DFT (r2SCAN) predicts that chalcopyrite CdSiP2 has a highest phonon at Γ with LO-TO splitting of 503 cm⁻¹.
PBE+D3 predicts that CuFeS2 (I-42d) (remark: D3 may have made this false; the same as without the splitting, since it is a metal in PBE+D3) has a highest phonon at Γ with LO-TO splitting of 385 cm⁻¹.
PBE+D3 predicts that SbSeI (Pnma) has a highest phonon at Γ with LO-TO splitting of 211 cm⁻¹.
PBE+U predicts that stannite Cu2CoSnS4 has a highest phonon at Γ with LO-TO splitting of 327 cm⁻¹.
r2SCAN0 gives AlN (F-43m) a highest phonon at Γ with LO-TO splitting of 942 cm⁻¹ and a LO phonon at Γ of 942 cm⁻¹. Experiment gives AlN (F-43m) a zone-centre LO phonon of 902 cm⁻¹ (zincblende).
DFT (LDA) gives Cs2SnI6 double perovskite (remark: the same as without the splitting, since it is a metal in LDA) a highest phonon at Γ with LO-TO splitting of 162 cm⁻¹.
PBE+D3 gives rock-salt RbBr (Fm-3m) a highest phonon at Γ with LO-TO splitting of 124 cm⁻¹ and a LO phonon at Γ of 124 cm⁻¹. Measurements on RbBr (Fm-3m) find a zone-centre LO phonon of 126 cm⁻¹ (rock salt).
PBE+U gives orthorhombic YFeO3 (Pnma) a highest phonon at Γ with LO-TO splitting of 608 cm⁻¹.
revPBE+D3 predicts that rock-salt EuTe (remark: the same as without the splitting, since it is a metal in revPBE+D3) has a highest phonon at Γ with LO-TO splitting of 125 cm⁻¹. In the lab, EuTe (phase not stated) shows a zone-centre LO phonon of 145 cm⁻¹ (1.8 K, resonant Raman scattering).
DFT (LDA) predicts that NaCl-type YbS (remark: the same as without the splitting, since it is a metal in LDA) has a highest phonon at Γ with LO-TO splitting of 254 cm⁻¹. In the lab, it shows a zone-centre LO phonon of 272 cm⁻¹ (IR).
r2SCANh gives tetragonal ErPO4 a highest phonon at Γ with LO-TO splitting of 1211 cm⁻¹.
r2SCAN+rVV10 gives ilmenite-type NiTiO3 (remark: with HSE06's ε∞) a highest phonon at Γ with LO-TO splitting of 804 cm⁻¹.